## rock-salt VN (Fm-3m)
r²SCAN results
root-mean-square Fermi velocity: 3.40 10⁵ m/s
plasma frequency along a: 5.29 eV
plasma frequency along b: 5.29 eV
plasma frequency along c: 5.29 eV

## Au1 Ca3 (Pm-3m)
r²SCAN results
root-mean-square Fermi velocity: 2.76 10⁵ m/s

## Pd1 Sr1 Tl2 (Cmcm)
r²SCAN results
root-mean-square Fermi velocity: 6.02 10⁵ m/s
plasma frequency along a: 4.88 eV
plasma frequency along b: 3.94 eV
plasma frequency along c: 4.48 eV

## As1 Ga1 Ni6 (P4/mmm)
r²SCAN results
root-mean-square Fermi velocity: 1.87 10⁵ m/s
plasma frequency along a: 2.22 eV
plasma frequency along b: 2.22 eV
plasma frequency along c: 1.96 eV

## Ba3PbBi2O9 (C2/m)
r²SCAN results
root-mean-square Fermi velocity: 6.26 10⁵ m/s

## Y4MgCo (F-43m)
r²SCAN results
root-mean-square Fermi velocity: 0.92 10⁵ m/s
plasma frequency along a: 0.84 eV
plasma frequency along b: 0.84 eV
plasma frequency along c: 0.84 eV

## Rh2 Sr3 (Cmmm)
r²SCAN results
root-mean-square Fermi velocity: 3.69 10⁵ m/s
plasma frequency along a: 3.02 eV
plasma frequency along b: 2.36 eV
plasma frequency along c: 2.40 eV

## C1 Hf4 N1 (P-3m1)
r²SCAN results
root-mean-square Fermi velocity: 3.39 10⁵ m/s
plasma frequency along a: 3.91 eV
plasma frequency along b: 3.91 eV
plasma frequency along c: 3.06 eV